First-principles data

Cu (111), bare, reaction HfCl4 → HfCl3* + Cl* at a full inhibitor layer of pinacolborane (bound by HBpin → BC6H12O2* + ½ H2; 2.7 per nm²), less one molecule per cell,, supercell area 1.48 nm², p_gas = 10 Pa | transition-state theory on optB88-vdW//r2SCAN+rVV10 (remark: not checked against measurements; an unconfirmed saddle; the inhibitors move aside, over an unknown barrier; with estimated vibrations) | Arrhenius activation energy of the reaction from the adsorbed state (250 °C): 0.28 eV | log10 of the rate constant of the reaction from the adsorbed state in s⁻¹ (250 °C): 10.5 | log10 of the reverse rate constant in s⁻¹ (250 °C): 7.8 | log10 of the forward rate per site in s⁻¹, ignoring the reverse reaction (250 °C): 4.1
amorphous HfO2 with 6.7 OH per nm², reaction O-[C3H9Si]* + Hf(OiPr)4 → O-Hf(OiPr)3* + [C3H9Si]OiPr (Hf(OiPr)4 = tetraisopropoxohafnium) at a full inhibitor layer of (dimethylamino)trimethylsilane (bound by SiMe3(NMe2) + H* → SiC3H9* + C2H7N; 2.5 per nm²), 1.19 nm² cell | r2SCAN+rVV10 (remark: not checked against measurements; crowded by its periodic images; one patch of a glass that a learned potential made) | activation barrier (from the adsorbed state): 1.13 eV